r2SCAN predicts that a vacancy of Zr next to interstitial H in HfZrO4 (Pc) (polar orthorhombic phase, Hf and Zr in alternate (001) planes, charge -3) (remark: such values missed their lab check) has a ΔEB(O 1s) w.r.t. perfect bulk (initial-state approx., 1 atom, 2.9 Å from defect center) of -1.03 eV, a ΔEB(O 1s) w.r.t. perfect bulk (initial-state approx., 1 atom, 3.1 Å from defect center) of -0.42 eV, a ΔEB(O 1s) w.r.t. perfect bulk (initial-state approx., 1 atom, 3.3 Å from defect center) of -0.39 eV, a ΔEB(O 1s) w.r.t. perfect bulk (initial-state approx., 1 atom, 3.4 Å from defect center) of -0.32 eV and a ΔEB(O 1s) w.r.t. perfect bulk (initial-state approx., 1 atom, 3.7 Å from defect center) of -0.37 eV.
r2SCAN gives the H-C pair (Hᵢ–C_O) in m-zirconia (charge state +1, at the O site coordinated by 3 Zr at 2.05–2.16 Å) (remark: such values missed their lab check) a ΔEB(O 1s) w.r.t. perfect bulk (initial-state approx., 1 atom, 1.9 Å from defect center) of 1.78 eV, a ΔEB(O 1s) w.r.t. perfect bulk (initial-state approx., 1 atom, 2.6 Å from defect center) of -0.06 eV, a ΔEB(O 1s) w.r.t. perfect bulk (initial-state approx., 1 atom, 2.7 Å from defect center) of 0.40 eV, an initial-state O 1s BE shift vs. pristine bulk (one atom at 2.8 Å from the defect center, lower-valued of 2 distinct environments there) of 0.15 eV, an O 1s BE(defective) − BE(pristine), initial state only, single atom, higher-valued of 2 kinds of site at 2.8 Å from the defect centre of 0.23 eV and a ΔEB(O 1s) w.r.t. perfect bulk (initial-state approx., 1 atom, 2.9 Å from defect center) of 0.26 eV.
r2SCAN predicts that Ga on Al's site next to interstitial O in α-Al2O3 (R-3c) (charge -2) (remark: such values missed their lab check) has a ΔEB(O 1s) w.r.t. perfect bulk (initial-state approx., 1 atom, 3.7 Å from defect center) of -0.67 eV, a ΔEB(O 1s) w.r.t. perfect bulk (initial-state approx., 1 atom, 3.8 Å from defect center) of -1.13 eV, an initial-state O 1s core-level shift (CLS) in binding energy vs. pristine bulk, mean over 2 atoms 4.4 Å from the defect centre of -1.02 eV, a ΔEB(O 1s) w.r.t. perfect bulk (initial-state approx., 1 atom, 5.7 Å from defect center) of -1.09 eV and a ΔEB(O 1s) w.r.t. perfect bulk (initial-state approx., 1 atom, 5.9 Å from defect center) of -1.06 eV.
r2SCAN gives the vacancy-Ge pair (VO–GeGa) in monoclinic gallium oxide (+1 charge state, on the oxygen site coordinated by 3 Ga at 1.84 to 1.94 Å and the gallium site coordinated by 4 O at 1.84 to 1.87 Å) (remark: such values missed their lab check) an initial-state O 1s core-level binding energy shift relative to pristine bulk for an atom 2.3 Å from the defect center (3rd highest value among 3 inequivalent site types at that distance) of 0.43 eV, an oxygen 1s initial-state chemical shift in binding energy, referenced to the perfect lattice, for the atom with the 2nd highest value among 3 distinct kinds lying 2.3 Å from the centre of the defect of 0.61 eV, an initial-state O 1s ΔBE referenced to the defect-free host (1 atom, distance to defect center 2.3 Å, algebraic maximum over 3 nonequivalent sites at that distance) of 0.76 eV, a ΔEB(O 1s) w.r.t. perfect bulk (initial-state approx., 1 atom, 2.8 Å from defect center) of 0.48 eV, a ΔEB(O 1s) w.r.t. perfect bulk (initial-state approx., 1 atom, 2.9 Å from defect center) of 0.60 eV and a mean O 1s BE shift vs. defect-free bulk in the initial-state approximation (2 atoms 3.0 Å from the defect centre, lower-valued of 2 groups at this distance) of 0.26 eV.
r2SCAN gives the vacancy-Al pair (VO–AlGa) in InGaZnO₄ (IGZO) (P2/m) (row-ordered Ga/Zn, charge state +2, at the O site coordinated to 1 Ga (1.94 Å) and 3 In (2.21–2.23 Å)) (remark: such values missed their lab check) a ΔEB(O 1s) w.r.t. perfect bulk (initial-state approx., 1 atom, 1.7 Å from defect center) of 0.25 eV, an initial-state O 1s core-level shift (CLS) in binding energy vs. pristine bulk, mean over 2 atoms 1.9 Å from the defect centre of 0.53 eV, a ΔEB(O 1s) w.r.t. perfect bulk (initial-state approx., 1 atom, 3.0 Å from defect center) of 1.33 eV, an initial-state O 1s BE shift vs. pristine bulk (one atom at 3.7 Å from the defect center, lower-valued of 2 distinct environments there) of 0.96 eV, an O 1s BE(defective) − BE(pristine), initial state only, single atom, higher-valued of 2 kinds of site at 3.7 Å from the defect centre of 1.02 eV and a ΔEB(O 1s) w.r.t. perfect bulk (initial-state approx., 1 atom, 3.8 Å from defect center) of 0.90 eV.
r2SCAN gives the vacancy-Ga pair (VO–GaGe) in rutile germanium dioxide (in the q = +1 charge state) (remark: such values missed their lab check) an O 1s EB(defective) − EB(pristine), initial state only, 2-atom average for the highest-valued of 3 kinds of site at 2.9 Å from the defect centre of 0.64 eV, a ΔEB(Ge 2p) w.r.t. perfect bulk (initial-state approx., 1 atom, 2.9 Å from defect center) of 0.68 eV, an initial-state O 1s core-level shift (CLS) in binding energy vs. pristine bulk, mean over 2 atoms 3.5 Å from the defect centre of 0.67 eV, a ΔEB(Ge 2p) w.r.t. perfect bulk (initial-state approx., 1 atom, 3.6 Å from defect center) of 0.01 eV, a ΔEB(O 1s) w.r.t. perfect bulk (initial-state approx., 1 atom, 3.7 Å from defect center) of 0.49 eV and a ΔEB(O 1s) w.r.t. perfect bulk (initial-state approx., 1 atom, 4.2 Å from defect center) of 0.63 eV.
r2SCAN gives Ge on Si's site next to S on O's site in α-quartz SiO2 (P3221) (charge 0) (remark: such values missed their lab check) a ΔEB(O 1s) w.r.t. perfect bulk (initial-state approx., 1 atom, 3.2 Å from defect center) of 0.15 eV, a ΔEB(Si 2p) w.r.t. perfect bulk (initial-state approx., 1 atom, 3.4 Å from defect center) of -0.08 eV, an initial-state O 1s core-level shift (CLS) in binding energy vs. pristine bulk, mean over 2 atoms 3.5 Å from the defect centre of 0.12 eV, a ΔEB(O 1s) w.r.t. perfect bulk (initial-state approx., 1 atom, 3.6 Å from defect center) of -0.03 eV, a ΔEB(O 1s) w.r.t. perfect bulk (initial-state approx., 1 atom, 3.7 Å from defect center) of 0.04 eV and a ΔEB(Si 2p) w.r.t. perfect bulk (initial-state approx., 1 atom, 3.7 Å from defect center) of -0.02 eV.
r2SCAN gives a Pd-for-Hf substitution (PdHf) in monoclinic hafnium oxide (in the q = 0 charge state) (remark: such values missed their lab check) an O 1s BE(defective) − BE(pristine), initial state only, single atom, 4th highest value of 4 kinds of site at 2.0 Å from the defect centre of 0.46 eV, an initial-state O 1s core-level binding energy shift relative to pristine bulk for an atom 2.0 Å from the defect center (3rd highest value among 4 inequivalent site types at that distance) of 0.63 eV, an oxygen 1s initial-state chemical shift in binding energy, referenced to the perfect lattice, for the atom with the 2nd highest value among 4 distinct kinds lying 2.0 Å from the centre of the defect of 0.75 eV, an initial-state O 1s ΔBE referenced to the defect-free host (1 atom, distance to defect center 2.0 Å, algebraic maximum over 4 nonequivalent sites at that distance) of 1.05 eV, a ΔEB(O 1s) w.r.t. perfect bulk (initial-state approx., 1 atom, 2.1 Å from defect center) of 0.35 eV and a ΔEB(O 1s) w.r.t. perfect bulk (initial-state approx., 1 atom, 2.2 Å from defect center) of 0.18 eV.
r2SCAN predicts that a Sn-for-Zn substitution (SnZn) in B4 zinc oxide (in the q = +2 charge state) (remark: such values missed their lab check) has an initial-state O 1s core-level shift (CLS) in binding energy vs. pristine bulk, mean over 4 atoms 2.0 Å from the defect centre of 1.91 eV and a ΔEB(O 1s) w.r.t. perfect bulk (initial-state approx., 1 atom, 3.1 Å from defect center) of 1.05 eV.
r2SCAN gives Cd on In's site in bixbyite In2O3 (Ia-3) (charge -1, on the In site with 6 O at 2.13 to 2.23 Å) (remark: such values missed their lab check) an initial-state O 1s core-level shift (CLS) in binding energy vs. pristine bulk, mean over 2 atoms 2.2 Å from the defect centre of -0.63 eV and an initial-state O 1s core-level shift (CLS) in binding energy vs. pristine bulk, mean over 4 atoms 2.3 Å from the defect centre of -0.64 eV.